formula & case & method & remark & result \\
\hline
hydroxylated α-cristobalite SiO2(101) (single silanols, 4.9 OH/nm²) & band of the Si-O stretch of OH bonded to Si (mixed with the bend of OH bonded to Si; motion of the slab's own bonds; the lower in wavenumber of 2 such; one mode per cell) at the reacting site before the step O-MoCl4* + N2H4 → O-MoCl3(NHNH2)* + HCl (earlier: MoCl5 binds at O-H and loses Cl as HCl), 1.6 nm² cell & rev-vdW-DF2 & - & bond length averaged over the stretching bonds 1.638 Å \\
SiHI2_ad on the CoSi(100) facet terminated by both Co and Si and already bearing PF3 at a surface density of 4.3 nm⁻² & 1.17 nm² cell & rev-vdW-DF2 & - & smallest bond length between Si of the adsorbate and Co of the surface 2.23 Å; smallest bond length between I of the adsorbate and Si of the surface 2.87 Å; length of the longest I-Si bond within the adsorbed species 2.65 Å; internal Si-H bond length of the adsorbate 1.49 Å \\
clean GaAs(110) surface & Ga atom (in C4H10Ga; bonded to 2 C, and to 2 As of the surface) of reacted GaEt3 (split into C4H10Ga (on As) and C2H5 (on Ga)), coverage 0.74 per nm² & r2SCAN ΔSCF on r2SCAN+rVV10 geometries & not checked against measurements; other products may be lower & core-electron binding-energy shift, Ga 2p3/2, relative to Ga bonded to 3 C in GaEt3 gas -0.96 eV; initial-state part of the Ga 2p3/2 shift (relative to Ga bonded to 3 C in gaseous GaEt3) 1.26 eV; final-state (screening) part of the Ga 2p3/2 shift (relative to Ga bonded to 3 C in gaseous GaEt3) -2.22 eV \\
4H-CSi & substitutional Cd impurity at the Si site, 4H polytype, hexagonal (h) Si site, charge +1, 3 unpaired electrons, no free-carrier scattering, 1e20 defects/cm³, averaged over directions & r2SCAN + T-matrix and Boltzmann transport & this method missed its lab check on dopants that give free carriers; the defect's scattering is probably a little low; leaves out scattering by the defect's spin or reorientation & lattice thermal conductivity (LTC) at T = 200 K 228 W/(m·K); lattice thermal conductivity (LTC) at T = 400 K 121 W/(m·K); lattice thermal conductivity (LTC) at T = 600 K 86.8 W/(m·K) \\